pristine Ru(0001), HfCl4 adsorbed on a full inhibitor layer of butylphosphonic acid (bound by BuPO3H2 → PC4H10O3* + ½ H2; 5.7 per nm²), 1.57 nm² periodic slab model | r2SCAN+rVV10 (remark: the reference layer relaxed to a lower form) | minimum interatomic distance between Hf of the adsorbed molecule and H of the inhibitor layer 2.96 Å | precursor Hf height above the top non-hydrogen atom of the undisturbed layer 2.0 Å | sum of the Bader net atomic charges over the adsorbed molecule -0.04 e
bare Cu(111), HfCl4 adsorbed on a full inhibitor layer of benzenethiol (bound by PhSH → C6H5S* + ½ H2; 5.4 per nm²), 1.48 nm² cell | r2SCAN+rVV10 | minimum interatomic distance between Hf of the adsorbed molecule and H of the inhibitor layer 3.36 Å | precursor Hf height above the top non-hydrogen atom of the undisturbed layer 3.6 Å | sum of the Bader net atomic charges over the adsorbed molecule 0.00 e
non-crystalline SiO2 with 4.1 surface OH groups per square nanometer, (cyclopentadienyl)tris(dimethylamido)hafnium adsorbed on a full inhibitor layer of butylphosphonic acid (bound by BuPO3H2 + OH* → PC4H10O3* + H2O; 3.4 per nm²), less one molecule per cell,, 1.45 nm² periodic slab model | r2SCAN+rVV10 (remark: one patch of a glass that a learned potential made; the slab has a lower form) | minimum interatomic distance between Hf of the adsorbed molecule and H of the inhibitor layer 3.37 Å | precursor Hf height above the top non-hydrogen atom of the undisturbed layer -1.2 Å | sum of the Bader net atomic charges over the adsorbed molecule 0.04 e
amorphous HfO2 with 6.7 OH per nm², (cyclopentadienyl)tris(dimethylamido)hafnium adsorbed on a full inhibitor layer of pivalic acid (bound by tBuCOOH + OH* → C5H9O2* + H2O; 3.3 per nm²), 1.19 nm² cell | r2SCAN+rVV10 (remark: one patch of a glass that a learned potential made) | minimum interatomic distance between Hf of the adsorbed molecule and H of the inhibitor layer 3.46 Å | precursor Hf height above the top non-hydrogen atom of the undisturbed layer 2.3 Å | sum of the Bader net atomic charges over the adsorbed molecule 0.01 e
pristine W(110), HfCl4 adsorbed on a full inhibitor layer of butanethiol (bound by BuSH → C4H9* + S* + ½ H2; 2.7 per nm²), 1.48 nm² periodic slab model | r2SCAN+rVV10 | minimum interatomic distance between Hf of the adsorbed molecule and H of the inhibitor layer 2.91 Å | precursor Hf height above the top non-hydrogen atom of the undisturbed layer 1.3 Å | sum of the Bader net atomic charges over the adsorbed molecule -0.02 e
pristine Mo(110), HfCl4 adsorbed on a full inhibitor layer of butanal (bound by butanal → C4H7O* + ½ H2; 5.9 per nm²), less one molecule per cell,, 1.54 nm² periodic slab model | r2SCAN+rVV10 (remark: the adsorbed precursor has a lower state, perhaps behind a barrier) | minimum interatomic distance between Hf of the adsorbed molecule and H of the inhibitor layer 2.87 Å | precursor Hf height above the top non-hydrogen atom of the undisturbed layer 1.5 Å | sum of the Bader net atomic charges over the adsorbed molecule 0.00 e